SnAs3 (Pnnm) | r2SCAN meta-GGA | shear modulus: 16 GPa | Young's modulus: 40 GPa
cubic IrSn3F3 (Im-3) | r²SCAN+rVV10 | formation energy: -1.77 eV/atom
tetragonal TeO2 (I4_1md) | HSE06, of the electrons alone, at long wavelengths | birefringence: 0.340 | refractive index: 1.970 [expt.: TeO2 (P41212): refractive index = 2.27 (at 633 nm); TeO2 (tellurite, Pbca): size of the birefringence = 0.35 (single crystal, at 671 nm)]
trigonal Ge3SbTe2 (P-3m1) | r²SCAN+rVV10, from the Fermi surface | mean plasma frequency: 6.50 eV
monoclinic Ga5Mg2Ba2LiN8 (Pm) | r2SCAN meta-GGA | volume: 13.1 Å³/atom
InP | HSE06 hybrid DFT | assured density-of-states mass of the holes in HSE06: 0.88 mₑ
orthorhombic Nb2CuHS4 (Pmma) | r2SCAN meta-GGA | magnetic moment: 0.00 μB/atom
rock-salt HfN (Fm-3m) | r2SCAN meta-GGA | resistivity at 300 K of a square wire 8 nm wide in r2SCAN: 21.9 μΩ cm